First-principles data

Q: What does WC give for rhombohedral TaNbV3Mn (#160) ((0001)-plane biaxial strain: -2%)?
A: The density of states within about 0.2 eV of the Fermi level is 0.505 states/eV per atom.